DFT results

Crystal; Space group; Case; Method; Remark; Result
low-density amorphous InGaZnO4 (4.75 g/cm³); -; In atom (bonded to 5 O at 2.04 to 2.38 Å), defect-free, quenched sample 2; r2SCAN with semicore states; "such values missed their lab check, which had only other elements; a learned potential made the glass"; ¹¹⁵In quadrupolar coupling constant C_Q -211 MHz
gas-phase dissociative ionization e⁻ + Nb(vinyl)F4 → Nb(vinyl)F3⁺ (rearranged) + F + 2 e⁻; -; -; r2SCAN-D4//ωB97X-D3(BJ); not checked against measurements; thermochemical onset at 0 K 12.74 eV
Si (Fd-3m) with Al on 0.463% of the Si sites (2.3×10²⁰ cm⁻³); -; periodic array of neutral dopants, at the undoped r2SCAN lattice, no spin-orbit coupling; TASK on r2SCAN geometries; not checked against measurements; Fermi energy measured down from the top of the valence band in the dopant-free host with as many holes and a uniform neutralizing background 0.133 eV
an O vacancy in amorphous In-Ga-Zn oxide (In:Ga:Zn = 5:1:3); -; 168-atom sample no. 2; HISS + transition-state theory with r2SCAN prefactors; "a learned potential made the glass; not checked against measurements; the highest saddle's energy is only estimated; corrected for the glass's own relaxation"; "Arrhenius E_a of defect diffusivity D, charge +2, 100–400 °C 1.32 eV; log D_0 (base 10, D_0 in cm²/s) from the Arrhenius relation D = D_0 exp(-E_a/kT), q = +2, 100 to 400 °C -1.6"
gas-phase reaction CH3CH2SH + Si(O)(OSiH3)3 → CH2CH2SH + Si(OH)(OSiH3)3; -; "second reactant: a molecular model of a non-bridging oxygen, which is an Si-O radical; surface modeled: silica"; CCSD(T)//ωB97X-D3(BJ); not checked against measurements; heat of reaction ΔH at 298 K -95.0 kJ/mol
gas-phase electron-impact dissociative ionization CoH2F + e⁻ → CoH2⁺ (rearranged) + F + 2e⁻; -; -; ωB97M-V//ωB97X-D3(BJ); "not checked against measurements; unsure, as CCSD(T) disagrees; a ground state's spin is unsure; a species has a lower, rearranged form"; thermochemical onset at 0 K 10.58 eV
diamond cubic Si; Fd-3m; Ti on Si's site, net spin 0 μB at charge 0 and 1 μB at charge -1; DD-r2SCAN; such values missed their lab check; "photon energy of vertical emission on electron capture at charge 0, if radiative 0.14 eV; vertical photoionization energy for electron emission from charge state -1 0.20 eV; vertical luminescence energy for valence-band hole capture, initial defect charge -1 0.95 eV; vertical optical transition energy for hole ionization at q = 0 1.01 eV"
Ga-doped polar orthorhombic ZrO2 (Pca2₁) with Ga on 6.25% of cation sites and charge-compensating vacancies on 1.56% of O sites; -; (111) film at +1% biaxial strain, one quasi-random Zr30Ga2O63 cell; DFT-LDA; not checked against measurements; "mean static dielectric constant at fixed strain 28.4; static dielectric constant normal to the film at fixed strain 30.1; average high-frequency dielectric constant ε_∞ 5.42; static dielectric tensor component ε_11 at fixed strain, with 1 along the long axis a 21.6; ε_b at fixed strain (static) 28.3; static dielectric constant along the polar c axis at fixed strain 35.2"